{"formula": "In2ZnAu7Sb2", "sg": "Fmmm", "case": "point defect Pt(Au) (6-fold site), site fraction 1/14", "xc": "vdW-DF2", "density of states within about 0.4 eV of the Fermi level [states/eV per atom]": 0.367}
{"formula": "Al2WTa5C4", "sg": "P-3m1", "case": "point defect W(Ta)^{×} (site 3 of 3), supercell of 48 atoms", "xc": "r²SCAN", "density of states within about 0.4 eV of the Fermi level [states/eV per atom]": 0.320}
{"formula": "W5Ti2C3N4", "sg": "P3m1", "case": "point defect O(N) (site 3 of 4), 25% O substitution", "xc": "PBEsol", "density of states within about 0.4 eV of the Fermi level [states/eV per atom]": 0.380}
{"formula": "AlB2-type MgB2", "sg": "P6/mmm", "case": "Ni substituting for Mg, 1 in 8", "xc": "HSE06", "density of states within about 0.4 eV of the Fermi level [states/eV per atom]": 0.174}